Calculated properties

LAK on r2SCAN geometries predicts that an In atom (bonded to 5 O at 2.05 to 2.51 Å) in amorphous InGaZnO4 of low density (4.75 g/cm³) (defect-free, quenched sample 1) (remark: such values missed their lab check, which had only other elements; a learned potential made the glass; the sign means little, as η is near 1) has a ¹¹⁵In quadrupolar coupling constant C_Q of -135 MHz.
rev-vdW-DF2//r2SCAN+rVV10 gives the etch step (*O)2TiF2 + HCl(g) → (*O)TiClF2 + *OH (HCl breaking the Ti-O back bond; once the site has reacted with 1 HF; Ti in place of the reacting Si atom; the site also has a dative bond to *OH) on α-cristobalite SiO2(101) with 4.9 single silanols per nm² (1.63 nm² cell) (remark: not checked against measurements; other bonds change too) a reaction energy E_rxn of product formation at the best site located, referenced to infinitely separated reactants of -0.28 eV.
HSE06 on r2SCAN geometries gives a Zn atom (bonded to 5 O; 3.38 Å from the defect) at interstitial H (charge -1; as H on metal; nearest metals Zn at 1.7 Å, In at 1.8 Å, Zn at 2.6 Å, Ga at 3.2 Å and Zn at 3.2 Å) in amorphous indium gallium zinc oxide with an atomic ratio of In:Ga:Zn = 1:1:4 (remark: such values missed their lab check; a learned potential made the glass; usually not the lowest form at this charge) a ⁶⁷Zn C_Q of 16.5 MHz.
ωB97X-D3(BJ) gives gaseous Al(NH2NH)(CH3)2 a molecular dipole moment of 2.79 D.
HSE predicts that substitutional Sr in diamond cubic Si has a shortest Sr–Si bond length, q = +1 of 2.81 Å, a distance of the Sr atom from the lattice site, charge +1 of 1.17 Å, a shortest Sr–Si bond length, q = 0 of 2.82 Å, a distance of the Sr atom from the lattice site, charge 0 of 1.19 Å, a shortest Sr–Si bond length, q = -1 of 2.94 Å and a distance of the Sr atom from the lattice site, charge -1 of 1.19 Å.
HSE06 ΔSCF on r2SCAN+rVV10 geometries gives a Cl atom (bonded to Zr, and to Al of the surface; one of 4 alike) of intact adsorbed ZrCl4 on bare AlN(10-10) (coverage 1.08 per nm²) (remark: not checked against measurements) a Cl 2p3/2 core-level shift with respect to Zr-bound Cl in gaseous ZrCl4 of -1.64 eV.
r²SCAN predicts that the C interstitial in beta-Ga2O3 (charge state 0, at the O site coordinated by 3 Ga at 1.84–1.94 Å) has a QTAIM charge of a single O atom 3.9 Å away from the defect centre of -1.31 e and a QTAIM charge of a single O atom 4.7 Å away from the defect centre of -1.31 e.
HSE06 ΔSCF on r2SCAN+rVV10 geometries predicts that a surface Hf atom (bonded to 6 O; 0.9 Å below the adsorbate-free surface's top heavy atom) beside reacted MeOH (split into CH3O (on Hf) and H (on O)) on clean (001) face of HfO2 in the monoclinic phase (surface coverage 0.95 nm⁻²) (remark: its lab check passed, but had no case like this; the surface is metastable, as it has a lower form; other products may be lower; less sure for a transition metal in a compound) has a Hf 4f7/2 core-level shift with respect to the substrate line of 0.12 eV.
PBEsol + Boltzmann transport with a constant mean free path predicts that ScAuAl [#190] (r²SCAN geometry) (remark: the same calculation in r2SCAN missed its lab check; so anisotropic that a polycrystal's value can lie far from the mean) has a low-field ordinary Hall constant at 295 K for a field applied along the a direction (positive if hole-like) of 3.78 ×10⁻¹⁰ m³/C, an ordinary weak-field Hall coefficient at 295 K with the field along the c axis (negative for electron-like carriers) of 26.9 ×10⁻¹⁰ m³/C and a direction-averaged ordinary low-field Hall coefficient RH at 295 K (negative for electrons) of 11.5 ×10⁻¹⁰ m³/C.
HSE gives the complex formed by B incorporated on the Si sublattice and B incorporated on the Si sublattice in 4H-SiC [#186] (4H polytype, charge -1, spin 1/2, on the hexagonal site of Si and the hexagonal site of Si, about C1 symmetry, nucleus: Si with 4 C at 1.87 to 1.90 Å, 1.87 Å from the atom with the most spin, mean of 2 alike) (remark: the isotropic part lacks core polarization) a ²⁹Si isotropic hyperfine coupling constant of 27.9 MHz and an anisotropic HF interaction constant b for ²⁹Si (defined by A∥ = a + 2b) of 0.95 MHz.
DFT-LDA gives a perovskite SrTiO3/CaTiO3 (110) superlattice (period of 1 + 1 cation planes, relaxed to zero stress, P42mc symmetry, axes apc ≤ bpc) (remark: not checked against measurements; omits the quantum motion that keeps real SrTiO3 non-polar) an average polar displacement of Ti along a of 0.000 Å, a mean Ti polar displacement along the b axis of 0.000 Å and an average polar shift of Ti in the c direction of 0.127 Å.
HSE predicts that freestanding monolayer h-BN with Ti substituted at the N site (remark: the same atoms are lower as another defect; depends on the cell's size; a lower bound, as the guest's own compounds aren't counted; not checked against measurements) has a formation energy E_f of the neutral defect in the B-rich limit, relative to hcp Ti of 6.95 eV and a formation energy E_f of the neutral defect in the N-rich limit, relative to hcp Ti of 9.62 eV.
RPBE gives an Cu monomer at an A step, the kind with square microfacets, on Cu(111) (remark: the same calculation in r2SCAN+rVV10 missed its lab check on metal adatoms) an E_ads at the step foot (vs. free atom, negative = bound) of -2.805 eV.
HSE06 on r2SCAN+rVV10 geometries predicts that Ba-doped monoclinic HfO2 (P21/c) with Ba on 3.12% of cation sites and charge-compensating vacancies on 1.56% of O sites (in-plane cell vectors of the polar phase's (001) plane scaled by 0% biaxial strain, own orientation of lowest energy, one special quasi-random Hf31BaO63 cell) (remark: not checked against measurements) has a highest occupied state relative to that of the polar Pca2_1 film (anion alignment) of -0.02 eV and a ΔEC relative to the polar Pca21 film (aligned at the anions) of 0.10 eV.
GGA-PBEsol predicts that V(Si)-mediated B(Si) diffusion in CaF2-type NiSi2 (path: the lowest for long-range travel) (remark: not checked against measurements) has a migration barrier of 1.33 eV, a migration volume ΔVm = ∂Em/∂P of -0.8 Å^3, a rate of change of the diffusion barrier with equibiaxial tensile strain in the (001) plane, lowest value over orientations of 3 meV/%, a dE_m/dε for in-plane biaxial strain, (001) plane (ε > 0 in tension, max. over orientations) of 7 meV/%, a min. dE_m/dε over orientations (uniaxial stress ∥ [100], tensile ε > 0) of 0 meV/% and a maximum strain derivative of the migration barrier over orientations, uniaxial stress along [100] (tensile strain positive) of 2 meV/%.
PBE0-D3(BJ)//ωB97X-D3(BJ) gives the gas-phase ligand exchange RhCl(CO)2 + SiH2I2 → RhI(CO)2 + SiH2ClI (remark: not checked against measurements) a ΔHr(T = 298 K) of -41.6 kJ/mol.
r²SCAN gives an O atom (bonded to 2 In and 1 Zn; to 1 In and 2 Zn without the defect; 2.29 Å from the defect) at an O vacancy holding one H (charge +1; as H on metal; the missing O was bonded to 3 In and 1 Zn; nearest metals In at 1.9 Å, Zn at 2.0 Å, In at 2.5 Å, In at 3.1 Å and Zn at 3.5 Å) in amorphous In-Ga-Zn oxide (In:Ga:Zn = 4:2:3) (remark: such values missed their lab check; a learned potential made the glass) a NQCC C_Q for ¹⁷O of 4.83 MHz and an electric field gradient asymmetry parameter of 0.56.
ωB97M-V//ωB97X-D3(BJ) gives the gas-phase dissociative electron attachment e⁻ + AlMe(OH2) → Al(OH2)⁻ (rearranged) + CH3 (remark: not checked against measurements) a thermochemical onset at 0 K of 0.29 eV.
GGA-PBEsol predicts that perovskite SrTiO3 with 1 Hf for Ti in 4 formula units ((110) film at +2% biaxial strain, space group P1, pseudocubic axes a ≤ b) (remark: the same calculation in PBEsol on the r2SCAN+rVV10 structure missed its lab check; for one orientation of the dopants) has an aa component of the electronic dielectric tensor of 5.46, a high-frequency relative permittivity ε∞ in the b direction of 5.48 and an electronic (ion-clamped) permittivity along c of 5.31.
RPBE//rev-vdW-DF2 predicts that MoOBr/MoSi2(10-11) (hexagonal phase, Si termination) (remark: the same calculation in rev-vdW-DF2 missed its lab check) has a surface binding energy of the adsorbate, Eb (negative if bound) of -3.98 eV and a formation energy taking Mo(s), HBr(g), H2O(g) and H2(g) as the reference states of -1.31 eV.
CCSD(T)//ωB97X-D3(BJ) predicts that the PtCl⁺ + O + 2e⁻ channel in electron ionization of gaseous PtOCl (remark: not checked against measurements; some of this molecule's thresholds have a large triples correction; a ground state's spin is unsure) has a thermochemical onset at 0 K of 13.63 eV.
DFT-LDA predicts that tetragonal (P42/nmc) HfO2 with La on 6.25% of the cation sites and Ta on 6.25% of the cation sites (clamped to the polar phase's (001) plane at 0% biaxial strain, in its own lowest orientation, one quasi-random Hf28La2Ta2O64 cell) (remark: not checked against measurements; the tetragonal cell is distorted, and is tetragonal only on average) has a calculated bandgap energy (counting any defect levels) of 3.87 eV.
PBE0-D3(BJ)//ωB97X-D3(BJ) predicts that the gas-phase dissociative electron attachment e⁻ + Se(NH2)(NEtMe) → Se(NH2)⁻ + NEtMe (remark: not checked against measurements) has a thermochemical onset at 0 K of 0.57 eV.
rev-vdW-DF2//r2SCAN+rVV10 predicts that the reaction Ni(NMe2)* + Cl* → Ni vacancy + NiCl(NMe2)(g) at a top Ni atom (originally bonded to 5 Cl) on NiCl2(10-14) (1.44 nm² cell) (remark: not checked against measurements; its electronic state is in doubt) has a desorption energy (E_des) of the etch product of 2.77 eV.